DFT results

AcSF in P4/nmm, #129 was studied in DFT (r2SCAN), where its field gradient Vzz (Ac) equals 3.63 ×10²¹ V/m², its field gradient's asymmetry (Ac) equals 0.00, its field gradient Vzz (S) equals -2.01 ×10²¹ V/m², its field gradient's asymmetry (S) equals 0.00, its quadrupole coupling size (S) equals 3.38 MHz and its highest NQR line (S) equals 1.69 MHz.
Within DFT (r2SCAN), Ag2Pd4La3 in C2/m, #12 is found to have a field gradient Vzz (Ag) of 12.0 ×10²¹ V/m² and a field gradient's asymmetry (Ag) of 0.48.
SnZrAg2 in P4/mmm, #123 was studied in DFT (r2SCAN), where its field gradient Vzz (Ag) equals 4.09 ×10²¹ V/m², its field gradient's asymmetry (Ag) equals 0.03, its field gradient Vzz (Zr) equals 3.35 ×10²¹ V/m², its field gradient's asymmetry (Zr) equals 0.00, its quadrupole coupling size (Zr) equals 14.3 MHz and its highest NQR line (Zr) equals 4.28 MHz.
SrAg2CuF6 in P21/c was studied in r²SCAN+U, where its field gradient Vzz (Cu) equals -25.0 ×10²¹ V/m², its field gradient's asymmetry (Cu) equals 0.17, its quadrupole coupling size (Cu) equals 133 MHz and its highest NQR line (Cu) equals 66.8 MHz.
NaRaYB2O6 in R-3, #148 was studied in DFT (r2SCAN), where its field gradient Vzz (Na) equals 2.29 ×10²¹ V/m², its field gradient's asymmetry (Na) equals 0.00, its quadrupole coupling size (Na) equals 5.75 MHz, its highest NQR line (Na) equals 2.87 MHz, its field gradient Vzz (Ra) equals 23.8 ×10²¹ V/m² and its field gradient's asymmetry (Ra) equals 0.00.
Within DFT (r2SCAN), Zn2CuNiLa in Imm2, #44 is found to have a field gradient Vzz (La) of -2.92 ×10²¹ V/m², a field gradient's asymmetry (La) of 0.99, a quadrupole coupling size (La) of 14.6 MHz, a highest NQR line (La) of 2.79 MHz, a field gradient Vzz (Ni) of -3.04 ×10²¹ V/m² and a field gradient's asymmetry (Ni) of 0.06.
Within r²SCAN+rVV10, TlLiTeSe3 in Cmcm, #63 is found to have a field gradient Vzz (Te) of -6.44 ×10²¹ V/m² and a field gradient's asymmetry (Te) of 0.51.
Within r²SCAN+rVV10, KGeBr3 in Pna21, #33 is found to have a field gradient Vzz (K) of -0.46 ×10²¹ V/m², a field gradient's asymmetry (K) of 0.65, a quadrupole coupling size (K) of 0.665 MHz, a highest NQR line (K) of 0.356 MHz, a field gradient Vzz (Ge) of -3.77 ×10²¹ V/m² and a field gradient's asymmetry (Ge) of 0.34.
CuAgSe in Cmcm, #63 was studied in DFT (r2SCAN), where its field gradient Vzz (Ag) equals -13.7 ×10²¹ V/m², its field gradient's asymmetry (Ag) equals 0.16, its field gradient Vzz (Cu) equals 8.97 ×10²¹ V/m², its field gradient's asymmetry (Cu) equals 0.26, its quadrupole coupling size (Cu) equals 47.7 MHz and its highest NQR line (Cu) equals 24.1 MHz.
Within r²SCAN+rVV10, InSiSe3 in P-31m, #162 is found to have a field gradient Vzz (Se) of 18.1 ×10²¹ V/m² and a field gradient's asymmetry (Se) of 0.07.
AuMgCa in Pnma, #62 was studied in DFT (r2SCAN), where its field gradient Vzz (Ca) equals 1.37 ×10²¹ V/m², its field gradient's asymmetry (Ca) equals 0.27, its quadrupole coupling size (Ca) equals 1.35 MHz, its highest NQR line (Ca) equals 0.287 MHz, its field gradient Vzz (Mg) equals -0.56 ×10²¹ V/m² and its field gradient's asymmetry (Mg) equals 0.24.
ordered Cd0.5Zn0.5O in Pna21, #33 was studied in DFT (r2SCAN), where its field gradient Vzz (Cd) equals 2.47 ×10²¹ V/m², its field gradient's asymmetry (Cd) equals 0.68, its field gradient Vzz (Zn) equals 0.77 ×10²¹ V/m², its field gradient's asymmetry (Zn) equals 0.22, its quadrupole coupling size (Zn) equals 2.27 MHz and its highest NQR line (Zn) equals 0.673 MHz.
ZnGdCsO3 in Cmcm, #63 was studied in DFT (r2SCAN), where its field gradient Vzz (Cs) equals 9.11 ×10²¹ V/m², its field gradient's asymmetry (Cs) equals 0.26, its quadrupole coupling size (Cs) equals 0.755 MHz, its highest NQR line (Cs) equals 0.161 MHz, its field gradient Vzz (Gd) equals 20.0 ×10²¹ V/m² and its field gradient's asymmetry (Gd) equals 0.50.
MgNiPdZn in I-4m2 was studied in DFT (r2SCAN), where its field gradient Vzz (Mg) equals -0.41 ×10²¹ V/m², its field gradient's asymmetry (Mg) equals 0.00, its quadrupole coupling size (Mg) equals 1.99 MHz, its highest NQR line (Mg) equals 0.596 MHz, its field gradient Vzz (Ni) equals 2.41 ×10²¹ V/m² and its field gradient's asymmetry (Ni) equals 0.00.
Ga2In4La3 in C2/m, #12 was studied in DFT (r2SCAN), where its field gradient Vzz (Ga) equals 0.73 ×10²¹ V/m², its field gradient's asymmetry (Ga) equals 0.61, its quadrupole coupling size (Ga) equals 3.02 MHz and its highest NQR line (Ga) equals 1.60 MHz.
Within DFT (r2SCAN), MgNa2GeSe4 in I-42m, #121 is found to have a field gradient Vzz (Se) of 32.7 ×10²¹ V/m² and a field gradient's asymmetry (Se) of 0.16.
NaAsI3 in C2/m, #12 was studied in r²SCAN+rVV10, where its field gradient Vzz (Na) equals 0.57 ×10²¹ V/m², its field gradient's asymmetry (Na) equals 0.22, its quadrupole coupling size (Na) equals 1.43 MHz, its highest NQR line (Na) equals 0.718 MHz, its field gradient Vzz (As) equals -22.6 ×10²¹ V/m² and its field gradient's asymmetry (As) equals 0.31.
Within DFT (r2SCAN), Mg5In in Cm is found to have a field gradient Vzz (In) of 4.80 ×10²¹ V/m², a field gradient's asymmetry (In) of 0.46, a quadrupole coupling size (In) of 89.7 MHz and a highest NQR line (In) of 14.7 MHz.
BaAlBO3F2 in P-62c, #190 was studied in DFT (r2SCAN), where its field gradient Vzz (Ba) equals -2.54 ×10²¹ V/m², its field gradient's asymmetry (Ba) equals 0.00, its quadrupole coupling size (Ba) equals 14.5 MHz, its highest NQR line (Ba) equals 7.25 MHz, its field gradient Vzz (Al) equals 1.55 ×10²¹ V/m² and its field gradient's asymmetry (Al) equals 0.00.
CuP4S3I in Cmce, #64 was studied in r²SCAN+rVV10, where its field gradient Vzz (Cu) equals -1.00 ×10²¹ V/m², its field gradient's asymmetry (Cu) equals 0.98, its quadrupole coupling size (Cu) equals 5.33 MHz, its highest NQR line (Cu) equals 3.06 MHz, its field gradient Vzz (I) equals 21.9 ×10²¹ V/m² and its field gradient's asymmetry (I) equals 0.95.
Hf2ScSi2 in P4/mbm, #127 was studied in DFT (r2SCAN), where its field gradient Vzz (Sc) equals 1.06 ×10²¹ V/m², its field gradient's asymmetry (Sc) equals 0.00, its quadrupole coupling size (Sc) equals 5.64 MHz, its highest NQR line (Sc) equals 1.21 MHz, its field gradient Vzz (Hf) equals 9.54 ×10²¹ V/m² and its field gradient's asymmetry (Hf) equals 0.30.
GaZnLa3 in Cmcm, #63 was studied in DFT (r2SCAN), where its field gradient Vzz (Zn) equals -0.66 ×10²¹ V/m², its field gradient's asymmetry (Zn) equals 0.05, its quadrupole coupling size (Zn) equals 1.95 MHz, its highest NQR line (Zn) equals 0.586 MHz, its field gradient Vzz (Ga) equals -0.61 ×10²¹ V/m² and its field gradient's asymmetry (Ga) equals 0.25.
Within r²SCAN+rVV10, Rb5KBr6 in C2/m is found to have a field gradient Vzz (K) of -0.038 ×10²¹ V/m², a field gradient's asymmetry (K) of 0.39, a quadrupole coupling size (K) of 0.056 MHz and a highest NQR line (K) of 0.029 MHz.
Ga4Pd3Ca2 in Cmce, #64 was studied in DFT (r2SCAN), where its field gradient Vzz (Ca) equals -1.85 ×10²¹ V/m², its field gradient's asymmetry (Ca) equals 0.30, its quadrupole coupling size (Ca) equals 1.82 MHz and its highest NQR line (Ca) equals 0.387 MHz.
Sr4Cu3Al in Pmm2 was studied in DFT (r2SCAN), where its field gradient Vzz (Al) equals -1.48 ×10²¹ V/m², its field gradient's asymmetry (Al) equals 0.61, its quadrupole coupling size (Al) equals 5.25 MHz and its highest NQR line (Al) equals 1.48 MHz.
ordered YIn1.5Al1.5 in Pmmm, #47 was studied in DFT (r2SCAN), where its field gradient Vzz (Y) equals -0.53 ×10²¹ V/m² and its field gradient's asymmetry (Y) equals 0.78.
Within DFT (r2SCAN), InHf3C2 in P63/mmc, #194 is found to have a field gradient Vzz (In) of -25.1 ×10²¹ V/m², a field gradient's asymmetry (In) of 0.00, a quadrupole coupling size (In) of 469 MHz, a highest NQR line (In) of 78.1 MHz, a field gradient Vzz (C) of 0.52 ×10²¹ V/m² and a field gradient's asymmetry (C) of 0.00.
Ru4FeV5 in P4/mmm, #123 was studied in DFT (r2SCAN), where its field gradient Vzz (Fe) equals 0.55 ×10²¹ V/m² and its field gradient's asymmetry (Fe) equals 0.00.
Sr2LaGaO in P4/mmm was studied in r²SCAN+rVV10, where its field gradient Vzz (O) equals 0.42 ×10²¹ V/m², its field gradient's asymmetry (O) equals 0.00, its quadrupole coupling size (O) equals 0.261 MHz and its highest NQR line (O) equals 0.078 MHz.
NpFeCdO6 in P42nm, #102 was studied in r²SCAN+U, where its field gradient Vzz (Cd) equals 4.86 ×10²¹ V/m², its field gradient's asymmetry (Cd) equals 0.57, its field gradient Vzz (Fe) equals 0.90 ×10²¹ V/m² and its field gradient's asymmetry (Fe) equals 0.75.
AlGaZnTe2Se2 in C2, #5 was studied in r²SCAN+rVV10, where its field gradient Vzz (Zn) equals -1.06 ×10²¹ V/m², its field gradient's asymmetry (Zn) equals 0.47, its quadrupole coupling size (Zn) equals 3.11 MHz, its highest NQR line (Zn) equals 0.897 MHz, its field gradient Vzz (Ga) equals -1.06 ×10²¹ V/m² and its field gradient's asymmetry (Ga) equals 0.39.
Within DFT (r2SCAN), ordered BaFe2As0.5P1.5 in Amm2, #38 is found to have a field gradient Vzz (Fe) of 2.64 ×10²¹ V/m², a field gradient's asymmetry (Fe) of 0.89, a field gradient Vzz (As) of -0.73 ×10²¹ V/m², a field gradient's asymmetry (As) of 0.96, a quadrupole coupling size (As) of 5.49 MHz and a highest NQR line (As) of 3.13 MHz.